DFT results

CCSD(T)//ωB97X-D3(BJ) run on gas-phase dissociative ionization e⁻ + Et2S → CH3CH2SCH2 + CH3⁺ + 2 e⁻, parent molecule: diethyl sulfide (remark: not checked against measurements) finished: thermochemical threshold energy at 0 K = 13.25 eV
optB88-vdW on rev-vdW-DF2 geometries run on Cu(111) (clean surface), ordered monolayer of the alkyne C8H6 (R-C≡CH → RCC* + ½ H2, R = phenyl), molecular coverage 4.55 nm⁻², 2 per periodic cell (remark: not checked against measurements; noisy by about 0.05 eV) finished: work function of the uncoated surface = 5.09 eV
B2GP-PLYP-D3(BJ)//ωB97X-D3(BJ) run on gas-phase ion-pair formation e⁻ + ZrCpH3 → ZrH3⁺ + Cp⁻ + e⁻ (remark: not checked against measurements) finished: thermochemical threshold energy at 0 K = 10.46 eV
r2SCAN+rVV10 run on H-covered Si(001)-2×1, band of the rock of SiH2 bonded to two Si (the lower in wavenumber of 2 such; one mode per cell) at the reacting site before the step H* + H* → H2(g) (with one atom from each of two neighbouring top atoms that aren't dimerised (SiH-H and SiH-H); each site atom also has an outer H), 2.4 nm² cell (remark: less sure, as it couples to atoms that were held) finished: harmonic wavenumber = 381 cm-1, harmonic wavenumber with D in place of H = 302 cm-1
GGA-PBEsol run on noncentrosymmetric orthorhombic Pca2₁ polymorph of HfO₂, coherently strained (011) film, -2% biaxial, single ferroelectric domain, 1-axis long, 3-axis parallel to the fluorite-referenced polarization (remark: not checked against measurements) finished: piezoelectric constant d33,f of a clamped film (along its normal) = -0.43 pm/V
RPBE//r2SCAN+rVV10 run on Al₂O₃ (amorphous, initially bare) after HCl adsorption to a surface coverage of 2.7 per square nanometer, 1.11 nm² surface cell (remark: a rebuilt layer, which a real surface needn't reach; one patch of a glass that a learned potential made) finished: shift of the vacuum level from the unmodified surface (against the potential deep in the slab) = 0.09 eV
a collision-limit estimate on ωB97M(2)//PBE0-D3(BJ) run on the gas-phase reaction WOBr4 → WBr4 + O (remark: not checked against measurements) finished: log10 of an upper bound on the high-pressure rate constant in s⁻¹ (200 °C) = -47.5, log10 of an upper bound on the high-pressure rate constant in s⁻¹ (300 °C) = -36.3, log10 of an upper bound on the high-pressure rate constant in s⁻¹ (400 °C) = -28.4
transition-state theory on optB88-vdW//r2SCAN+rVV10 run on a-Si₃N₄ surface bearing 4.3 NH₂ groups and 4.3 NH groups per nm², dimethylbis(methylcyclopentadienyl)hafnium adsorbed on a full inhibitor layer of acetic acid (bound by AcOH + NH2* → C2H3O2* + NH3; 4.3 per nm²), less one molecule per cell,, 1.16 nm² surface unit cell, gas-phase pressure of 10 Pa (remark: not checked against measurements; crowded by its periodic images; one patch of a glass that a learned potential made; the slab has a lower form; with estimated vibrations) finished: log10 of the equilibrium fractional coverage by the intact molecule, ignoring reactions (250 °C) = -3.4
PBE0-D3(BJ)//ωB97X-D3(BJ) run on vapor-phase ligand metathesis of TaCl₅ with SiH₂Cl₂ giving TaHCl₄ and SiHCl₃ (remark: not checked against measurements) finished: reaction enthalpy at 298 K = 27.0 kJ/mol
LAK on r2SCAN geometries run on amorphous In-Ga-Zn-O (In:Ga:Zn = 2:1:1), O atom (bonded to 3 In and 1 Zn; 3.09 Å from the defect) at interstitial H (charge -1; as H on metal; nearest metals In at 1.7 Å, Zn at 2.3 Å, Ga at 3.0 Å, In at 3.4 Å and In at 3.4 Å) (remark: such values missed their lab check; a learned potential made the glass; usually not the lowest form at this charge) finished: quadrupole coupling C_Q of ¹⁷O = -2.28 MHz
transition-state theory on r2SCAN+rVV10 run on a-SiO₂ with a surface OH coverage of 4.1 per nm², reaction [C8H11O2Si]* + Mo(CO)6 → [C8H11O2Si]Mo(CO)5* + CO at a full inhibitor layer of trimethoxy(phenyl)silane (bound by SiPh(OMe)3 + H* → SiC8H11O2* + CH4O; 2.1 per nm²), less one molecule per cell,, 1.45 nm² surface unit cell, gas-phase pressure of 10 Pa (remark: not checked against measurements; one patch of a glass that a learned potential made; the reference layer relaxed to a lower form; the slab has a lower form; with estimated vibrations) finished: log10 of the net rate per site in s⁻¹, ignoring competing reactions (150 °C) = -11.9, log10 of the net rate per site in s⁻¹, ignoring competing reactions (250 °C) = -9.7, log10 of the net rate per site in s⁻¹, ignoring competing reactions (350 °C) = -8.2
r2SCAN-D4//ωB97X-D3(BJ) run on the gas-phase dissociative ionization e⁻ + IrCp(CO)2 → Ir(CO)2 + Cp⁺ + 2 e⁻ (remark: not checked against measurements) finished: thermochemical threshold energy at 0 K = 12.27 eV
optB88-vdW//rev-vdW-DF2 run on adsorbed CH on Rh(111) (remark: the same calculation in rev-vdW-DF2 missed its lab check) finished: formation energy (against CH4(g) and H2(g)) = 0.66 eV
transition-state theory on r2SCAN+rVV10 run on single Rh adatom on diamond(111), with one H on each top C atom (remark: this method missed its lab check on barriers; it has partly or wholly broken a bond of the surface; the prefactor is assumed, and may be tenfold off) finished: rate per path of hopping in the easiest direction (25 °C) = 6.6e-10 s⁻¹, rate per path of hopping in the easiest direction (100 °C) = 2.2e-05 s⁻¹, rate per path of hopping in the easiest direction (250 °C) = 3.3 s⁻¹, rate per path of hopping in the easiest direction (400 °C) = 2600 s⁻¹
LAK on r2SCAN geometries run on InGaZnO₄ (amorphous), O atom (bonded to 2 In and 2 Zn; 3.12 Å from the defect) at interstitial H (charge +1; as a hydroxyl; nearest metals Zn at 2.3 Å, Ga at 2.5 Å, Zn at 2.6 Å, Ga at 2.7 Å and Zn at 3.4 Å) (remark: such values missed their lab check; a learned potential made the glass) finished: quadrupole coupling C_Q of ¹⁷O = 1.60 MHz
ωB97M-V//ωB97X-D3(BJ) run on gas-phase dissociation ZnEt2(AsH3)⁺ → ZnEt2 + AsH3⁺ (remark: not checked against measurements) finished: dissociation energy at 0 K = 2.21 eV
r2SCAN meta-GGA run on antipolar orthorhombic (Pbca) Hf0.5Zr0.5O2 with Be on 3.12% of the cation sites and compensating vacancies on 1.56% of the O sites, stress-free, one quasi-random Zr16Hf15BeO63 cell (remark: not checked against measurements) finished: energy relative to the polar Pca21 phase = -2.8 meV per formula unit
DFT-LDA run on polar orthorhombic (Pca21) ZrO2 with Y on 6.25% of the cation sites and Nb on 6.25% of the cation sites, (001) film at 0% biaxial strain, one quasi-random Zr28Y2Nb2O64 cell, lowest unconstrained path found for polarization reversal in 32 formula units (remark: not checked against measurements) finished: switching barrier = 27.0 meV per formula unit
r2SCAN+rVV10 run on SF₄ on the bare iridium (111) surface, coverage 0.98 per nm², reacted: split into SF3 (on Ir) and F (on Ir), 1 S-F bond opened (remark: this method missed its lab check; other products may be lower) finished: reactive adsorption energy from the gas (negative if exothermic) = -1.42 eV
a mean-field microkinetic model on optB88-vdW//rev-vdW-DF2 (worse than guessing on published processes) run on TiAl thermal ALD (TiCl₄ → AlH(CH₃)₂) on Al-terminated gamma-TiAl(110), doses: 10 Pa for 2 s then 100 Pa for 10 s, with 5 s purges (remark: this model missed its lab check; some by-products' volatility is assumed; saturation is unsure, as dense layers rebuild the surface; no growth of TiAl, with solid TiC favoured; that may be false, as this functional puts deposition too far uphill; not yet steady) finished: net Al growth per cycle (100 °C) = 0.00 atoms/nm², net Ti growth per cycle (100 °C) = 0.013 atoms/nm²
r2SCAN+rVV10 run on La-doped tetragonal (P42/nmc) HfO₂ with La on 12.5% of cation sites and compensating vacancies on 3.12% of O sites, coherent with the (001) plane of the polar phase at -2% biaxial strain, in its own most stable orientation, one SQS supercell (Hf₂₈La₄O₆₂) (remark: the tetragonal cell is distorted, and is tetragonal only on average) finished: mean Bader charge of La = 2.14 e, mean Bader charge of Hf = 2.72 e, mean Bader charge of O = -1.37 e
r2SCAN meta-GGA run on wurtzite GaN in P6₃mc, Ga antisite on the N site (Ga_N), overall spin moment 2 μB when the defect charge is +2, 3 μB when it is +1 (remark: such energies were too low in their lab check) finished: vertical emission energy if radiative (electron capture at charge +2) = 1.06 eV, vertical photoionization energy (electron release from charge +1) = 2.20 eV, vertical emission energy if radiative (hole capture at charge +1) = 0.16 eV, vertical photoionization energy (hole release from charge +2) = 1.30 eV
r2SCAN meta-GGA run on Ga-Zn-O in the amorphous phase (Ga:Zn at. ratio 1:5), O atom (bonded to 1 Ga and 3 Zn; 3.42 Å from the defect) at an O vacancy holding one H (charge +1; as H on metal; the missing O was bonded to 2 Ga and 1 Zn; nearest metals Ga at 1.7 Å, Zn at 1.8 Å, Ga at 3.0 Å, Zn at 3.5 Å and Zn at 3.5 Å) (remark: such values missed their lab check; a learned potential made the glass; includes a lasting rearrangement of the glass) finished: quadrupole coupling C_Q of ¹⁷O = 2.77 MHz, field-gradient asymmetry η = 0.75
r2SCAN meta-GGA run on substitutional C on the Si site with added H near the SiO₂/4H-SiC{0001} interface, in the 4H-SiC, 0.8 Å away from interface 1 with SiO₂, Si face (0001) (remark: one site in one model; the passivant doesn't stay bonded at the defect; the same calculation in HSE06 missed its lab check) finished: transition level above valence band of 4H-SiC (+1/0) = 0.97 eV, transition level above valence band of 4H-SiC (0/-1) = 1.31 eV
CCSD(T)//ωB97X-D3(BJ) run on gas-phase electron-impact dissociative ionization MnH(CO) + e⁻ → H⁺ + Mn(CO) + 2e⁻ (remark: not checked against measurements; spin-contaminated; a ligand is only loosely held, with no true bond) finished: thermochemical threshold energy at 0 K = 15.64 eV
PBEsol on r2SCAN+rVV10 geometries run on La_Hf at the 180° domain wall on (100) in polar orthorhombic Hf₀.₅Zr₀.₅O₂ (space group Pca2_1), tetragonal pattern preserved, polar layers aligned, layered cation ordering alternating along c, charge state -1, defect at (0, 0, 0) in the nonpolar parent cell, one defect per 51 Å² of wall area, wall motion with O remaining inside its cation tetrahedron (remark: not checked against measurements; the fixed cell favours places midway through a step; depends on the cell's width; no true barrier, as the top lies below an end in this method; uncorrected for its images' field, which can attract the wall) finished: barrier for the wall to step through the defect (easier direction) = -0.004 eV, barrier for the wall to step through the defect (harder direction) = 0.000 eV
r2SCAN on HSE06 geometries run on wurtzite ZnO in P6₃mc, vacant Zn site (Vac_Zn), charge -1, spin 1/2, about Cs symmetry, nucleus: Zn with 4 O at 1.96 to 1.98 Å, 3.56 Å from the atom with the most spin finished: quadrupole coupling eQVzz/h of ⁶⁷Zn = -1.44 MHz, net spin on the atom (in its Voronoi cell) = 0.001 electrons
r2SCAN+rVV10//rev-vdW-DF2 run on dissociation of N(CH₃)₂* into CH₃NCH₂* and H* on Si-terminated hexagonal MoSi₂(10-11) (remark: not checked against measurements) finished: reaction energy (each species adsorbed separately) = -0.21 eV
r2SCAN+rVV10 run on amorphous HfF4, reaction Hf* + 4 F* + 2 Al(CH3)3(g) → Hf vacancy + HfF2(CH3)2(g) + 2 AlF(CH3)2(g) at a top Hf atom (originally bonded to 6 F), 1.39 nm² cell (remark: this method missed its lab check on which materials etch; one site of one small amorphous model) finished: overall reaction energy per atom removed = 3.36 eV
PBE0-D3(BJ) run on gas-phase reaction Mg(acac)2(OH2) → Mg(acac)2 + H2O, acac: acetylacetonato finished: Mg-O distance to the leaving ligand in the reactant = 2.122 Å, total Wiberg-Mayer bond order to the leaving ligand = 0.11, relaxed force constant of the bond that breaks = 54 N/m, Bader charge on the leaving ligand in the reactant = 0.01 e, electronic dissociation energy to unrelaxed fragments = 78 kJ/mol
LAK ΔSCF on r2SCAN geometries run on monoclinic ZrO2(010) between TiN(001) electrodes with 5.5 more O per nm², Ti atom (bonded to 1 O at 1.76 Å and 5 N at 2.04 to 2.31 Å; bonded to the added O; in the electrode's outer plane) at interstitial O (1.8 Å into the monoclinic ZrO2(010) from the electrode's outer plane) in a stack (remark: atoms' shifts narrowly missed their lab check; one small model of the interface; includes a wider rearrangement of the stack) finished: core-level Ti 2p3/2 binding energy (from the Fermi level, calibrated to one measured line) = 455.78 eV, core-level Ti 2p binding-energy shift (relative to the mean line inside the electrode without the defect) = 0.86 eV
HISS run on a Ga dangling bond (backed by two As and one O) near the interface of Al2O3 on Ga-terminated GaAs(001), 0.8 Å into the GaAs from interface 1, the upper cation-terminated (001) face of GaAs against Al2O3, total charge +1, reaction: Ga-H + H on an anion → bare Ga + H2 (remark: one path at one site in one model; not checked against measurements) finished: energy of the initial state relative to the neutral dangling bond alone, H2 in the gas and a hole at the valence edge of GaAs = -1.86 eV, energy of the transition state relative to the neutral dangling bond alone, H2 in the gas and a hole at the valence edge of GaAs = -1.01 eV, energy of the final state relative to the neutral dangling bond alone, H2 in the gas and a hole at the valence edge of GaAs = -1.03 eV